Calculated properties

When the elementary step CH₃CH* + * → CH₃C* + H* on Ir(211) is calculated with RPBE//rev-vdW-DF2 (remark: not checked against measurements), the reaction energy (each species adsorbed separately) is -0.44 eV.
We ran r2SCAN+SOC + Boltzmann transport with a constant mean free path on AgTe₃ (space group Im-3m, No. 229) (at the r2SCAN equilibrium geometry) (remark: the same calculation in r2SCAN missed its lab check; without dispersion, so weakly bound layers or chains may lie too far apart; the lattice has imaginary phonons at 295 K in one or more functionals) and found that its ordinary weak-field Hall coefficient at 295 K (negative if electron-like) is 0.747 ×10⁻¹⁰ m³/C.
We ran r2SCAN+rVV10 on the reaction iPrOH → OiPr* + H* (by O-H scission, opening one of the surface's Si-O bonds; iPrOH = isopropanol) on amorphous SiO₂ film surface with an areal OH density of 4.1/nm² (surface cell area 1.45 nm²) (remark: one patch of a glass that a learned potential made; the slab has a lower form) and found that its H-O distance at the transition state (a bond that the reaction forms) is 1.17 Å, its O-Si distance at the transition state (a bond that the reaction forms) is 1.74 Å, its O-H distance at the transition state (a bond that the reaction breaks) is 1.23 Å, its O-Si distance at the transition state (a bond that the reaction breaks) is 1.90 Å and its lower bound on the transition state's imaginary frequency is 966 cm-1.
When a Zn atom (neighbours O at 1.91, 1.93, 2.00 and 2.02 Å; nearest metal Ga at 2.75 Å; 4.55 Å from the defect) at an O vacancy (charge +1; the missing O was bonded to 2 In and 1 Ga; nearest metals Ga at 1.8 Å, In at 2.1 Å, Zn at 3.3 Å, In at 3.5 Å and In at 3.7 Å) in InGaZnO₄ (amorphous, low density, 4.75 g/cm³) is calculated with LAK on r2SCAN geometries (remark: a learned potential made the glass; this form is never the stable one in HSE06), the net s spin on the atom (in its PAW sphere) is 0.004 electrons, the net p spin on the atom (in its PAW sphere) is 0.004 electrons and the net d spin on the atom (in its PAW sphere) is 0.004 electrons.
We ran RPBE//rev-vdW-DF2 on a (111) slab of dinickel silicide (Ni₂Si) (space group Pnma, No. 62) (outer planes as cut: Si/Ni/Ni/Ni at depths of 0.0/0.6/0.7/0.9 Å, axes: 5.0 × 3.7 × 7.0 Å) (remark: not checked against measurements) and found that its surface energy (at mid-range chemical potentials) is 2.1 J/m2.
When SiGe:Bi (F-43m, N_Bi = 7.3×10²⁰ cm⁻³, 3.12% of Ge sites) (neutral dopants arranged periodically in an ordered alloy, fixed undoped r2SCAN cell, without spin-orbit interaction) is calculated with HSE06 on r2SCAN geometries (remark: not checked against measurements), the Fermi level above the conduction band edge (undoped host with as many electrons in jellium) is 0.244 eV.
When an isolated pair of neutral In and Te atoms (lowest electronic state found, relative to the separate atoms) is calculated with scalar-relativistic ωB97M-V (remark: not checked against measurements), the interaction energy (0.8 Å apart) is 727.4 eV, the interaction energy (0.9 Å apart) is 465.3 eV, the interaction energy (1 Å apart) is 295.1 eV, the interaction energy (1.1 Å apart) is 187.5 eV, the interaction energy (1.2 Å apart) is 120.2 eV and the interaction energy (1.3 Å apart) is 78.00 eV.
We ran PBE0-D3(BJ)//ωB97X-D3(BJ) on the gas-phase dissociative electron attachment e⁻ + Ni(NMe2) → Ni + NMe2⁻ (remark: not checked against measurements; the double hybrid and the other functionals disagree) and found that its thermochemical threshold energy at 0 K is 1.68 eV.
When the reaction CH3CHCH* → CH3CCH* + H* on Si-terminated PtSi(011) (axes b < a < c) is calculated with harmonic transition-state theory on RPBE//rev-vdW-DF2, the log10 of the forward rate constant in s⁻¹ (200 °C) is -5.5, the log10 of the forward rate constant in s⁻¹ (300 °C) is -2.4, the log10 of the forward rate constant in s⁻¹ (400 °C) is -0.3 and the log10 of the backward rate constant in s⁻¹ (300 °C, per site at unit coverages) is -2.2.
When the gas-phase reaction TiCl4 + HF → TiFCl3 + HCl is calculated with r2SCAN-D4//PBE0-D3(BJ) (remark: not checked against measurements; the barrier from the reactants' complex may be much higher), the activation enthalpy at 298 K (one step, from separated reactants) is 16.7 kJ/mol.
When InP:Bi (F-43m, N_Bi = 3.1×10²⁰ cm⁻³, 1.56% of P sites) (without spin-orbit coupling, r2SCAN+rVV10 cell size and shape kept as before doping, periodically spaced neutral dopants) is calculated with TASK on r2SCAN geometries (remark: not checked against measurements), the shift of the valence band edge on doping (aligned at the host's cores) is 0.090 eV, the spectral weight kept by the valence band edge is 84 %, the share of the valence band edge on Bi is 8.9 %, the shift of the conduction band edge on doping (aligned at the host's cores) is 0.003 eV, the spectral weight kept by the conduction band edge is 99 % and the share of the conduction band edge on Bi is 0.4 %.
We ran rev-vdW-DF2 on BCl3 adsorbed on bare Pt(111) (coverage 0.94 per nm², intact) (remark: the same calculation in r2SCAN+rVV10 missed its lab check) and found that its adsorption energy (negative if bound) is -0.97 eV.
We ran PBEsol on ruthenium diffusing interstitially in A-lanthanum oxide (path: the lowest for long-range travel within one plane, charge +1) (remark: not checked against measurements) and found that its migration barrier is 2.21 eV and its migration volume (positive if pressure raises the barrier) is 15.8 Å³.
We ran r2SCAN+rVV10 on initially bare AlN(10-10), after adsorbing 4.3 HF per nm² (0.93 nm² cell) and found that its shift of the vacuum level from the unmodified surface (against the potential deep in the slab) is 1.56 eV.
When a surface Al atom (bonded to 6 Ru and 4 Al, and to Ga of the adsorbate; 0.1 Å below the adsorbate-free surface's top heavy atom) beside intact adsorbed GaMe3 on RuAl(110) (clean surface) (1.00 nm⁻² coverage) is calculated with PBEsol ΔSCF on r2SCAN+rVV10 geometries (remark: its lab check passed, but had no case like this; its calibration, in a metal, may not carry over; at best metastable, as a reacted form is lower), the core-level Al 2p3/2 binding energy (from the Fermi level, calibrated to one measured line) is 71.87 eV.
We ran r2SCAN+rVV10 on a single Li adatom on free-standing pristine graphene under 6% biaxial tensile strain (remark: this method missed its lab check) and found that its binding energy (at its deepest site, against the free atom, positive if bound) is 1.93 eV, its energy relative to the free atom (at the transition state for passing through) is 3.14 eV, its energy relative to bulk Li (at its deepest site) is -0.31 eV and its energy relative to bulk Li (at the transition state for passing through) is 4.76 eV.
When the reaction Co(EtCp)2* → Co(cyclo[C(CHCH3)CHCHCHCH])(EtCp)* + H* on Co(0001) is calculated with harmonic transition-state theory on r2SCAN+rVV10//rev-vdW-DF2 (remark: the same calculation in rev-vdW-DF2 missed its lab check on barriers), the log10 of the forward rate constant in s⁻¹ (200 °C) is 7.4, the log10 of the forward rate constant in s⁻¹ (300 °C) is 8.4, the log10 of the forward rate constant in s⁻¹ (400 °C) is 9.2 and the log10 of the reaction probability per collision from the gas (300 °C) is 0.0.
We ran binary-encounter-Bethe (BEB) theory on Hartree-Fock orbitals with an ωB97M-V threshold on gaseous RhMe3 (name: trimethylrhodium) (remark: not checked against measurements; Hartree-Fock's electronic state may differ from DFT's) and found that its electron-impact ionization rate coefficient (Maxwellian electrons, kT = 2 eV) is 6e-16 m³/s, its electron-impact ionization rate coefficient (Maxwellian electrons, kT = 3 eV) is 4e-15 m³/s, its electron-impact ionization rate coefficient (Maxwellian electrons, kT = 5 eV) is 2.3e-14 m³/s and its electron-impact ionization rate coefficient (Maxwellian electrons, kT = 10 eV) is 1.1e-13 m³/s.
We ran transition-state theory on rev-vdW-DF2//r2SCAN+rVV10 on the reaction Hf(OtBu)4 → Hf(OtBu)3* + OtBu* (Hf(OtBu)4 = tetrakis(tert-butoxo)hafnium) at a full inhibitor layer of butylphosphonic acid (bound by BuPO3H2 → PC4H10O3* + ½ H2; 5.7 per nm²) on bare Ru(0001) surface (cell footprint 1.57 nm², gas pressure set to 10 Pa) (remark: not checked against measurements; a surface atom is drawn up, over an unknown barrier; from a constrained structure, not a true saddle; the reference layer relaxed to a lower form; with estimated vibrations) and found that its log10 of the rate constant of the reaction from the adsorbed state in s⁻¹ (250 °C) is -57.9.
When the reaction Zn* + 2 CH3OH(g) → Zn vacancy holding 2 H + Zn(OCH3)2(g) at a top Zn atom (originally bonded to 3 O) on unmodified (10-10) surface of B4-type (wurtzite) ZnO (1.34 nm² supercell) is calculated with RPBE//r2SCAN+rVV10 (remark: r2SCAN+rVV10 missed its lab check on which materials etch), the overall reaction energy per atom removed is 0.44 eV.
When an In atom (bonded to 5 O at 2.08 to 2.43 Å) in amorphous mixed oxide of indium, gallium and zinc in the atomic proportions 10:1:1 (undefected host, quenched structure no. 3) is calculated with HSE06 on r2SCAN geometries (remark: such values missed their lab check, which had only other elements; a learned potential made the glass), the quadrupole coupling C_Q of ¹¹⁵In is -247 MHz.
When polar orthorhombic (Pca21) Hf₀.₅Zr₀.₅O₂ with Mg on 3.12% of the cation sites and compensating vacancies on 1.56% of the O sites ((111) thin film under -2% biaxial strain, one quasirandom Zr₁₆Hf₁₅MgO₆₃ supercell) is calculated with PBEsol (remark: not checked against measurements), the mean static permittivity (at fixed strain) is 23.2, the static permittivity normal to the film (at fixed strain) is 24.8, the mean optical permittivity is 5.26, the static permittivity along the long axis a (at fixed strain) is 20.0, the static permittivity along b (at fixed strain) is 24.5 and the static permittivity along the polar axis c (at fixed strain) is 25.1.
When parallel-stacked bilayer BN (Ab Bc registry) (at 4 GPa vertical pressure, sites listed from the bottom up, capitals for anions) is calculated with rev-vdW-DF2 (remark: not checked against measurements), the valence band maximum relative to the vacuum above is -5.840 eV and the conduction band minimum relative to the vacuum above is -1.485 eV.
When the etch step (*Si)2(*SiH)Si(OH) + HF(g) + HF(g) → (*Si)(*SiH)SiF(OH) + *SiH + HF(g) (HF breaking the Si-Si back bond, with a second HF as the proton's relay) on Si(100)-(2×1) with mixed OH/H termination, one OH and one H on every dimer, all OH on a common side of the row (1.18 nm² supercell) is calculated with RPBE//r2SCAN+rVV10 (remark: r2SCAN+rVV10 missed its lab check on barriers), the activation barrier (from the adsorbed state) is 1.72 eV, the transition-state energy (relative to the separated reactants) is 0.96 eV and the reverse barrier (from the adsorbed products) is 1.32 eV.